Computed values

Crystal & Space group & Theory & Mixing energy relative to Sb$_2$Sc$_2$Se$_3$Te$_3$ and Sb$_2$Bi$_2$Se$_3$Te$_3$ in the R3m structure [meV per atom] \\
\hline
Sb$_2$ScBiSe$_3$Te$_3$ & Pm & HSE06+D3 & -8.333 \\